Simulation summary

With r²SCAN + T-matrix, we obtain for N_Sb in GaSb (gallium antimonide) (charge state q = 0) (remark: not checked against measurements) a lowest resonance frequency of phonon scattering from scattering phase shifts, sharp and broad resonances alike of 2.6 THz.

With r²SCAN + T-matrix, we obtain for H on O's site in wurtzite ZnO [P63mc] (charge +1) (remark: not checked against measurements; the defect's scattering is probably a little low; a charged defect's resonance can depend on the cell's size; rough, as an atom is too loosely held to be harmonic) a lowest resonance frequency of phonon scattering from scattering phase shifts, sharp and broad resonances alike of 1.0 THz.

With PBEsol (partly with r²SCAN force constants) + T-matrix, we obtain for Hf on Al's site in alpha-Al2O3 [R-3c] (neutral, 1 unpaired electron) (remark: not checked against measurements; leaves out scattering by the defect's spin or reorientation; the force constants are rough; sensitive to a small gap between the defect's levels) a lowest resonance frequency of phonon scattering from scattering phase shifts, sharp and broad resonances alike of 3.1 THz.

With HSE06 (partly with r²SCAN force constants) + T-matrix, we obtain for Rh_Ga in GaN (gallium nitride) (charge state +2) (remark: not checked against measurements; the defect's scattering is probably a little low; a charged defect's resonance can depend on the cell's size; from a small supercell, whose images affect the defect strongly) a lowest resonance frequency of phonon scattering from scattering phase shifts, sharp and broad resonances alike of 3.6 THz.

Calculations on W_i in c-boron phosphide (charge state q = 0) with r²SCAN + T-matrix (remark: not checked against measurements; rough, as a distortion around the defect is nearly unstable; its structure depends on the supercell's size) yield a lowest resonance frequency of phonon scattering from scattering phase shifts, sharp and broad resonances alike of 2.5 THz.

Calculations on Co on B's site in cubic BAs [F-43m] (charge -1, 3 unpaired electrons) with r²SCAN + T-matrix (remark: not checked against measurements; leaves out scattering by the defect's spin or reorientation) yield a lowest resonance frequency of phonon scattering from scattering phase shifts, sharp and broad resonances alike of 3.9 THz.

Calculations on Cu_i in cubic diamond (carbon) (charge state +1) with PBEsol (partly with r²SCAN force constants) + T-matrix (remark: not checked against measurements; from a small supercell, whose images affect the defect strongly; rough, as a distortion around the defect is nearly unstable) yield a lowest resonance frequency of phonon scattering from scattering phase shifts, sharp and broad resonances alike of 1.8 THz.

With r²SCAN + T-matrix, we obtain for Na_i in InP (indium phosphide) (charge state +1) (remark: not checked against measurements; the defect's scattering is probably a little low; a charged defect's resonance can depend on the cell's size) a lowest resonance frequency of phonon scattering from scattering phase shifts, sharp and broad resonances alike of 2.4 THz.

Calculations on Sc_C in 3C-silicon carbide [F-43m, cubic] (q = +1, Sc displaced from the lattice site on relaxation, similar to a vacancy–interstitial complex) with r²SCAN + T-matrix (remark: not checked against measurements; the defect's scattering is probably a little low; a charged defect's resonance can depend on the cell's size) yield a lowest resonance frequency of phonon scattering from scattering phase shifts, sharp and broad resonances alike of 6.4 THz.

Calculations on Fe_i in ZnInGaO4 (indium gallium zinc oxide) [R3m, rhombohedral] (ordered approximant, q = +3 defect with 5 unpaired e⁻) with r²SCAN + T-matrix (remark: not checked against measurements; the defect's scattering is probably a little low; a charged defect's resonance can depend on the cell's size; leaves out scattering by the defect's spin or reorientation; the real, disordered material conducts heat much less well) yield a lowest resonance frequency of phonon scattering from scattering phase shifts, sharp and broad resonances alike of 1.8 THz.